When the band of the N-H stretch of hydrogen-bonded NH2 bonded to Hf and Si (one mode per cell) at the reacting site after the step N-H* + Hf(NMe2)4 → N-Hf(NMe2)3* + HNMe2 on β-Si₃N₄(101̄0) with 4.5 NH₂/nm² and 4.5 NH/nm² (1.3 nm² cell) is calculated with GGA-PBEsol (remark: the product may have lower forms), the mean length of the stretching bonds is 1.053 Å.